r²SCAN run on W4Ge in P4/nmm, #129 finished: formation energy = 0.05 eV per atom
r²SCAN run on TiVSb4 (112) in P4/mcc, #124 finished: work function = 4.44 eV
r²SCAN run on Ni2VPb in Cmcm, #63 finished: formation energy = 0.00 eV per atom
RPBE run on Zr21Si6C6N22 in P-3m1, #164, compare: mixture finished: volume in RPBE = 11.97 Å³ per atom, formation energy in RPBE = -1.214 eV per atom
r2SCAN+rVV10 run on Rb7Ga(BF4)Br7 in R3m finished: density = 3.43 g/cm³, energy above competing phases = 49 meV/atom, cohesive energy = 3.65 eV/atom
r²SCAN run on Sc3GaO6 in Ia-3, #206, neutral vacant O site finished: change of the net moment by a vacancy = 0.00 μB
r²SCAN run on ErMgAg in P-62m, #189 finished: formation energy = -0.28 eV per atom
r2SCAN+rVV10 run on K3Ir9In3Sn8 in R-3m, #166 (remark: the magnetic order is undecided) finished: magnetic moment = 0.00 μB per atom
rev-vdW-DF2 run on Ga8AsBr8Cl7 in C2 finished: volume = 29.7 Å³ per atom
r²SCAN run on CaLaO2 (10-14) in R-3m, #166 finished: work function = 2.52 eV
r²SCAN run on Cs2Mg5B4N8 in C2/c, #15 finished: magnetic moment = 0.00 μB per atom
r2SCAN+U run on MgNiSiO4 in Imma, #74 finished: shear modulus = 108 GPa, Young's modulus = 271 GPa
r2SCANh run on Hg3Te2Se in C2, #5 finished: volume = 31.3 Å³ per atom
RPBE run on CaZr3C2N2 (01-18) in R-3m, #166 finished: adsorption energy of N by RPBE = -0.45 eV
r²SCAN run on LiGaS2 in I-42d, #122 finished: shear modulus = 24 GPa, Young's modulus = 62 GPa
r²SCAN run on Ti9C6Sb2 in C2/m, #12, He interstitial defect finished: binding energy of one added He atom = -0.67 eV, volume that one added He atom takes up = 0.1 Å³, change of the cell's net moment with one He atom added = 1.14 μB
r²SCAN run on KZr2O2N (0001) in P63/mmc, #194 finished: surface energy = 0.48 J/m²
r2SCAN+rVV10 run on InSn2Sb in R3m, #160 finished: volume = 34.9 Å³ per atom
r²SCAN run on CdZnAsCl in Pna21, #33 finished: formation energy = -0.61 eV per atom
G0W0 from r2SCAN (with r2SCAN's spin-orbit coupling added) run on BaSr2Ca2Si2N6 in C2/c, #15 finished: calculated least direct gap by G0W0 with spin-orbit coupling = 3.26 eV, calculated excess of the least direct gap over the band gap by G0W0 with spin-orbit coupling = 0.15 eV
r2SCAN+U run on CoCrO4 in Cmcm, #63 finished: bulk modulus = 79 GPa
HSEsol run on Sr7Sc16TeSe32 in C2/m, #12 finished: volume = 26.5 Å³ per atom
r2SCAN+U run on K2V(PO4)2 in P-3, #147 finished: formation energy = -2.54 eV per atom
r2SCAN+U run on Mg5MnO6 in C2/m, #12 finished: volume = 9.6 Å³ per atom